{"compound": "1T-platinum disulphide", "system": "scandium atom occupying a platinum lattice site, 1/9 substitution", "method": "r²SCAN+rVV10", "remark": "doubtful: the k-mesh, or the interpolation on it, may be too coarse", "change in average atomic volume [%]": 2.153}
{"compound": "α-trilithium antimonide", "system": "mercury atom occupying a lithium lattice site (9-fold site), x_Hg = 4.17%", "method": "r²SCAN", "remark": "doubtful", "change in average atomic volume [%]": 0.832}
{"compound": "cubic cuprous hexafluoroantimonate (CuSbF₆)", "space_group": "Fm3̄m", "system": "bismuth atom occupying an antimony lattice site, 1/4 substitution", "method": "r²SCAN", "remark": "doubtful: the cells may differ in a second way, such as a distortion that only some of them made, so their differences needn't come from the stated change", "change in average atomic volume [%]": -12.25}
{"compound": "monoclinic LuLa₃O₆", "space_group": "Pm", "system": "sulfur atom occupying an oxygen lattice site (site 1 of 6), 1/18 substitution", "method": "HSE06", "remark": "doubtful: two programs disagree under PBEsol", "change in average atomic volume [%]": 6.214}
{"compound": "Fe2CoPd9", "space_group": "P4/mmm", "system": "Ni substituting for Co, 1 in 4", "method": "r²SCAN", "change in average atomic volume [%]": -0.133}
{"compound": "MgTiF6", "space_group": "R-3", "system": "Au substituting for Mg, 1 in 4", "method": "r²SCAN", "remark": "doubtful: the cell may not be fully relaxed", "change in average atomic volume [%]": -5.451}
{"compound": "trigonal AlNiSc", "space_group": "P31m", "system": "gallium atom occupying an aluminum lattice site, 1/9 substitution", "method": "r²SCAN", "change in average atomic volume [%]": -0.245}
{"compound": "rhombohedral RuLaBa₂O₆", "space_group": "R3̄", "system": "tantalum atom occupying a barium lattice site, 1/6 substitution", "method": "r²SCAN", "change in average atomic volume [%]": -2.225}
{"compound": "Mo3Se4", "space_group": "R-3", "system": "Ag substituting for Mo, 1 in 12", "method": "r²SCAN", "remark": "doubtful: the k-mesh, or the interpolation on it, may be too coarse", "change in average atomic volume [%]": -1.223}
{"compound": "tetragonal ScPSe", "space_group": "P4/nmm", "system": "arsenic atom occupying a phosphorus lattice site, x_As = 25%", "method": "PBEsol", "change in average atomic volume [%]": 2.044}
{"compound": "galena (lead monosulfide)", "system": "antimony atom occupying a sulfur lattice site, x_Sb = 25%", "method": "r²SCAN+rVV10", "change in average atomic volume [%]": 9.168}
{"compound": "tetragonal Mg₂NaRbP₂", "space_group": "P4mm", "system": "arsenic atom occupying a phosphorus lattice site (site 2 of 2), x_As = 25%", "method": "HSE06", "remark": "doubtful", "change in average atomic volume [%]": 1.480}
{"compound": "Ni5GeS2", "space_group": "I4/mmm", "system": "O substituting for S, 1 in 8", "method": "r²SCAN+rVV10", "remark": "doubtful: the cells may be in different spin or electronic states, so their differences needn't come from the stated change", "change in average atomic volume [%]": -0.454}
{"compound": "NiAl2O4", "space_group": "Fd-3m", "system": "Sn substituting for Al, 1 in 16", "method": "r²SCAN", "remark": "doubtful: the cells may be in different spin or electronic states, so their differences needn't come from the stated change", "change in average atomic volume [%]": 2.616}
{"compound": "cubic Cu₃SrO₄", "space_group": "Pm3̄n", "system": "antimony atom occupying a copper lattice site, 1/12 substitution", "method": "r²SCAN", "change in average atomic volume [%]": 3.516}
{"compound": "orthorhombic dilithium oxide (Li₂O)", "space_group": "Pnma", "system": "silicon atom occupying a lithium lattice site (4-fold site), 1/32 substitution", "method": "HSE06", "change in average atomic volume [%]": 14.09}
{"compound": "MgV2O4", "space_group": "I41/amd", "system": "Pd substituting for V, 1 in 8", "method": "r²SCAN", "remark": "doubtful: the reference from which the result counts may be unsound", "change in average atomic volume [%]": 2.286}
{"compound": "tetragonal Cu₂NbZr₃", "space_group": "P4/mmm", "system": "tantalum atom occupying a niobium lattice site, 1/4 substitution", "method": "r²SCAN", "change in average atomic volume [%]": 0.381}
{"compound": "cryolite-type sodium hexafluoronickelate(III)", "system": "oxygen atom occupying a fluorine lattice site (site 2 of 3), 1/24 substitution", "method": "HSE06", "change in average atomic volume [%]": 0.115}
{"compound": "LiBH4", "space_group": "Ama2", "system": "Zn substituting for B, 1 in 8", "method": "PBEsol", "remark": "doubtful", "change in average atomic volume [%]": 4.040}
{"compound": "monoclinic Zr₂CuLaN₄", "space_group": "P2₁/m", "system": "lead atom occupying a copper lattice site, 1/4 substitution", "method": "r²SCAN", "change in average atomic volume [%]": 8.265}
{"compound": "hexagonal Mo₃Zn₂O₈", "space_group": "P6₃mc", "system": "arsenic atom occupying an oxygen lattice site (next to 2 Mo and 1 Zn), 1/16 substitution", "method": "r²SCAN", "remark": "doubtful: the reference from which the result counts may be unsound", "change in average atomic volume [%]": 0.754}
{"compound": "Cs2SnHgBr6", "space_group": "Fm-3m", "system": "Sb substituting for Sn, 1 in 4", "method": "r²SCAN", "remark": "doubtful: the k-mesh, or the interpolation on it, may be too coarse", "change in average atomic volume [%]": 1.001}
{"compound": "tetragonal MnZrGe₂", "space_group": "P4/nmm", "system": "zinc atom occupying a manganese lattice site, 1/8 substitution", "method": "r²SCAN", "remark": "doubtful: the reference from which the result counts may be unsound", "change in average atomic volume [%]": 3.586}
{"compound": "Fe4RhNi3", "space_group": "Pmma", "system": "Pd substituting for Rh, 1 in 4", "method": "r²SCAN", "change in average atomic volume [%]": 0.003}
{"compound": "Zn12In", "space_group": "I4/mmm", "system": "Ga substituting for Zn (site 3 of 3), 4.17% Ga", "method": "r²SCAN", "change in average atomic volume [%]": 1.311}
{"compound": "trigonal Ru₂Sr₃LiO₉", "space_group": "P3̄", "system": "tungsten atom occupying a strontium lattice site (site 1 of 2), 1/9 substitution", "method": "r²SCAN", "change in average atomic volume [%]": 2.478}
{"compound": "ScZrNi4Al2", "space_group": "P-6m2", "system": "Ga substituting for Al, 25% Ga", "method": "r²SCAN", "change in average atomic volume [%]": -0.149}
{"compound": "trigonal CoTiGe", "space_group": "P31m", "system": "palladium atom occupying a germanium lattice site (next to 3 Co and 6 Ti), 1/9 substitution", "method": "r²SCAN", "remark": "doubtful: the reference from which the result counts may be unsound", "change in average atomic volume [%]": 1.433}
{"compound": "tetragonal InPd₂Zr₃", "space_group": "P4/mmm", "system": "lead atom occupying an indium lattice site, 1/4 substitution", "method": "r²SCAN", "remark": "doubtful: the k-mesh, or the interpolation on it, may be too coarse", "change in average atomic volume [%]": 1.909}
{"compound": "cubic Ni₄RhNb", "space_group": "F4̄3m", "system": "cobalt atom occupying a rhodium lattice site, 1/4 substitution", "method": "r²SCAN", "remark": "doubtful: the cells may be in different spin or electronic states, so their differences needn't come from the stated change", "change in average atomic volume [%]": -0.006}
{"compound": "Ge4SSe3", "space_group": "Pm", "system": "Ga substituting for Ge (site 3 of 4), 25% Ga", "method": "r²SCAN+rVV10", "remark": "doubtful: the cells may differ in a second way, such as a distortion that only some of them made, so their differences needn't come from the stated change", "change in average atomic volume [%]": -1.780}